formula	space group	method	Im ε_inter at ħω = 3 eV	Im ε_inter at ħω = 5 eV
Ru3Ta	P63/mmc	DFT-r2SCAN	28	13